Calculated properties

According to r²SCAN, trigonal SiO2 (silica) (P3_121) (α-quartz structure, in biaxial tension in (0001), equal strains in the plane, free along its normal) has an interatomic distance of the most elongated Si-O neighbor pair at 0% applied biaxial strain of 1.617 Å, an interatomic distance of the most elongated Si-O neighbor pair at 0.8% applied biaxial strain of 1.617 Å, an interatomic distance of the most elongated Si-O neighbor pair at 2% applied biaxial strain of 1.617 Å, an interatomic distance of the most elongated Si-O neighbor pair at 4% applied biaxial strain of 1.617 Å, an interatomic distance of the most elongated Si-O neighbor pair at 5% applied biaxial strain of 1.617 Å and an interatomic distance of the most elongated Si-O neighbor pair at 5.5% applied biaxial strain of 1.617 Å.